With r2SCAN+rVV10, we obtain for the (10-13) surface of V2CN (P63/mmc) a surface energy of 3.12 J m⁻².
Calculations on the (001) surface of TlPb2O2Br3 (C2/m) (another cut) with optB86b-vdW (remark: may be polar) yield a surface energy of 0.47 J m⁻².